DFT results

## Sc3Cu3SiGe2 (P31m), point defect Pt_Cu, site fraction 1/9
vdW-DF-C09 results
remark: doubtful: it includes the strain energy of another functional's geometry
ΔE_sub: -1.18 eV

## CaMg6Cu6 (C2/m), Fe substituting for Cu (site 2 of 2), 1 in 12
DFT (PBEsol) results
ΔE_sub: 0.88 eV

## Pd5GaP (P4/mmm), point defect Zn_Ga, site fraction 1/4
DFT (r2SCAN) results
ΔE_sub: 0.39 eV

## PtPd6Cu (P4/mmm), point defect Zn_Cu, site fraction 1/4
hybrid DFT (HSE06) results
remark: doubtful: it includes the strain energy of another functional's geometry
ΔE_sub: -1.50 eV

## SrZn5 (P6/mmm), point defect K_Sr, site fraction 1/6
SOGGA results
remark: doubtful: it includes the strain energy of another functional's geometry
ΔE_sub: 1.75 eV

## Pd12CuSn3 (P4/mmm), Ge substituting for Sn (site 1 of 2), 1 in 6
r2SCAN+SOC results
remark: doubtful: it includes the strain energy of another functional's geometry
ΔE_sub: 0.39 eV

## Sr4Fe4O11 (Cmmm), point defect S_O (site 1 of 3), site fraction 1/22
DFT (r2SCAN) results
remark: not the ground state
ΔE_sub: 3.39 eV

## Ti5ZnGa2 (C2/m), point defect Au_Zn, site fraction 1/4
hybrid DFT (HSE06) results
ΔE_sub: -0.58 eV